formula & symmetry & functional & result \\
\hline
RaAg6F12 & R-3m & r2SCAN & electron density-of-states effective mass 5.8 mₑ; effective conduction band density of states (300 K) 3.5e+20 per cm³; E(next same-spin CB) − E(lowest CB) 0.05 eV; hole effective mass m$_{p}$* 1.2 mₑ; m$_{h}$* (DOS) 6.4 mₑ; hole effective density of states (Nv) at 300 K 4e+20 per cm³ \\
clinopyroxene CaFeGe$_{2}$O$_{6}$ & - & r2SCAN+U shifted to the HSE06 gap & computed absorption threshold measured from the band-gap energy 1.70 eV; E$_{onset}$ (direct absorption, α = 10/μm) 5.08 eV; linear absorption coefficient (direct transitions, 589 nm) 0.00 per μm; theoretical maximum power conversion efficiency of a 0.5 μm thick solar cell from direct absorption 2.8 % \\